First-principles data

Task: estimate the r²SCAN result for Ag2VO4 (R-3m, No. 166) (no spin).
Answer: ΔHf -1.32 eV atom⁻¹

Q: What does r²SCAN give for BaAgAl4Si2 (R-3m, No. 166)?
A: The ΔHf is -0.22 eV atom⁻¹.

Q: What does r²SCAN give for LiPt2Al4 (R-3m, No. 166)?
A: The ΔHf is -0.94 eV atom⁻¹.

Task: estimate the r2SCAN+rVV10 result for In5Se7 (R-3).
Answer: ΔHf -0.65 eV atom⁻¹